First-principles data

r2SCAN predicts that an unsupported (111) film with a thickness of 2.99 nm, made of cubic HfN (hafnium nitride) [Fm-3m] (23 atomic layers, Hf-terminated on both sides, T = 300 K, transport along [10-1], projected onto atomic spheres) (remark: a slightly lower magnetic state may exist) has a ballistic conductance projected onto layer 1 from the top (Hf), normalised to the total of 14.8 %, a ballistic conductance projected onto layer 2 from the top (N), normalised to the total of 0.8 %, a ballistic conductance projected onto layer 3 from the top (Hf), normalised to the total of 2.5 %, a ballistic conductance projected onto layer 4 from the top (N), normalised to the total of 1.1 %, a ballistic conductance projected onto layer 5 from the top (Hf), normalised to the total of 6.6 % and a ballistic conductance projected onto layer 6 from the top (N), normalised to the total of 1.3 %.
r2SCAN predicts that a free-standing 1.06 nm thick (100) film of TiN [Fm-3m] (5 atomic layers, with 5.6 F atoms/nm² adsorbed in an ordered layer on the top face, 300 K, current along [011], by projection on atomic spheres) has a G_ads/G_total (ballistic, adsorbed F) of 0.2 %, a layer-resolved ballistic conductance fraction (layer 1 from the top, mixed Ti–N plane) of 15.6 %, a layer-resolved ballistic conductance fraction (layer 2 from the top, mixed Ti–N plane) of 19.5 %, a layer-resolved ballistic conductance fraction (layer 3 from the top, mixed Ti–N plane) of 20.7 %, a layer-resolved ballistic conductance fraction (layer 4 from the top, mixed Ti–N plane) of 23.4 % and a layer-resolved ballistic conductance fraction (layer 5 from the top, mixed Ti–N plane) of 20.6 %.
r2SCAN predicts that a free-standing 0.47 nm thick (110) film of TaN [Fm-3m] (3 atomic layers, 300 K, current along [1-10], by projection on atomic spheres) (remark: magnetic here, unlike the bulk, perhaps spuriously; functionals differ widely on its moments; another spin state competes) has a layer-resolved ballistic conductance fraction (layer 1 from the top, mixed Ta–N plane) of 39.8 % and a layer-resolved ballistic conductance fraction (layer 2 from the top, mixed Ta–N plane) of 20.5 %.
r2SCAN gives an unsupported (110) film with a thickness of 2.94 nm, made of tetragonal MoSi2 (molybdenum silicide) [I4/mmm] (slab of 13 atomic layers, ordered N adlayer (5.6 atoms/nm²) on the top surface, 300 K, transport along [1-1-1], projected onto atomic spheres) a G_ads/G_total (ballistic, adsorbed N) of 2.6 %, a layer-resolved ballistic conductance fraction (layer 1 from the top, mixed Mo–Si plane) of 14.4 %, a layer-resolved ballistic conductance fraction (layer 2 from the top, mixed Mo–Si plane) of 4.8 %, a layer-resolved ballistic conductance fraction (layer 3 from the top, mixed Mo–Si plane) of 4.2 %, a layer-resolved ballistic conductance fraction (layer 4 from the top, mixed Mo–Si plane) of 4.2 % and a layer-resolved ballistic conductance fraction (layer 5 from the top, mixed Mo–Si plane) of 3.9 %.
r2SCAN predicts that a free-standing 1.12 nm thick (101) film of CuAl2 [I4/mcm] (18 atomic layers, both faces Al-terminated and cut 0.34 Å above the next Cu layer, with 4.3 O atoms/nm² adsorbed in an ordered layer on the top face, 300 K, current along [1-1-1], by projection on atomic spheres) has a G_ads/G_total (ballistic, adsorbed O) of 3.2 %, a ballistic conductance projected onto layer 1 from the top (Al), normalised to the total of 2.4 %, a ballistic conductance projected onto layer 2 from the top (Cu), normalised to the total of 8.2 %, a ballistic conductance projected onto layer 3 from the top (Al), normalised to the total of 3.0 %, a ballistic conductance projected onto layer 4 from the top (Al), normalised to the total of 3.4 % and a ballistic conductance projected onto layer 5 from the top (Cu), normalised to the total of 8.9 %.
r2SCAN predicts that an unsupported (111) film with a thickness of 0.65 nm, made of cubic Al2Sc intermetallic [Fd-3m] (5-atomic-layer slab, Al-terminated on both sides, unrelaxed spacing of 1.64 Å to the subsurface Sc layer, T = 300 K, transport along [10-1], projected onto atomic spheres) (remark: very sensitive to the Fermi level) has a ballistic conductance projected onto layer 1 from the top (Al), normalised to the total of 12.8 %, a ballistic conductance projected onto layer 2 from the top (Sc), normalised to the total of 36.9 % and a ballistic conductance projected onto layer 3 from the top (Al), normalised to the total of 0.6 %.
r2SCAN predicts that an unsupported (010) film with a thickness of 4.71 nm, made of orthorhombic ZrSi2 (zirconium silicide) [Cmcm] (31-atomic-layer slab, Si-terminated on both sides, unrelaxed spacing of 2.14 Å to the subsurface Zr layer, T = 300 K, transport along [001], projected onto atomic spheres) has a ballistic conductance projected onto layer 7 from the top (Zr), normalised to the total of 4.3 %, a ballistic conductance projected onto layer 8 from the top (Si), normalised to the total of 0.8 %, a ballistic conductance projected onto layer 9 from the top (Si), normalised to the total of 0.8 %, a ballistic conductance projected onto layer 10 from the top (Zr), normalised to the total of 4.8 %, a ballistic conductance projected onto layer 11 from the top (Si), normalised to the total of 2.0 % and a ballistic conductance projected onto layer 12 from the top (Zr), normalised to the total of 5.0 %.